Simulation summary

SrMgAg₄Zn₂ in R3̄m, #166 | r²SCAN | V/N 20.4 Å3/atom